Computed values

formula  symmetry  case  lab value  method  remark  result
cotunnite HfO₂  Pnma, No. 62  at a pressure of 4.5 GPa  HfO2 (phase not stated) at ambient pressure: electronic permittivity = 4 (from refractive index squared), refractive index = 1.95 (infrared)  PBE  -  lowest zone-center optical phonon frequency (negative if imaginary) 82.20 cm^-1; direction-averaged optical dielectric constant 5.650; long-wavelength refractive index n∞ averaged over polarisation directions 2.377
AcCl₃  P6₃/m, No. 176  using the AcBr₃ cell parameters  -  r²SCAN+D4  -  lowest zone-center optical phonon frequency (negative if imaginary) 53.50 cm^-1; direction-averaged optical dielectric constant 2.964; long-wavelength refractive index n∞ averaged over polarisation directions 1.722; birefringence Δn (ne − no) 0.078
antiperovskite Y₃InC  -  under biaxial strain of +2.4% in the (110) plane, other dimensions fixed  -  r2SCAN  -  lowest zone-center optical phonon frequency (negative if imaginary) 85.67 cm^-1
Li₃Cd  Fm3̄m, No. 225  -  -  LDA  -  lowest zone-center optical phonon frequency (negative if imaginary) 191.8 cm^-1
CdZnTe₂  P4̄m2, No. 115  +1.2% (110) biaxial strain  -  bond-order (force field)  -  lowest zone-center optical phonon frequency (negative if imaginary) 87.06 cm^-1
SnS  -  free-standing 2D crystal, -1.5% in-plane biaxial strain  -  r2SCAN  doubtful: it relaxed to a cell whose proportions differ from the given one's by over 8%  lowest zone-center optical phonon frequency (negative if imaginary) 64.10 cm^-1
Nb₂ZrCN₂  I4/mmm, No. 139  -  -  PET-OMat-S (machine-learned potential)  -  lowest zone-center optical phonon frequency (negative if imaginary) 139.4 cm^-1
InGaAlP₃  Cm, No. 8  -  -  GFN1-xTB (tight binding)  -  lowest zone-center optical phonon frequency (negative if imaginary) 68.41 cm^-1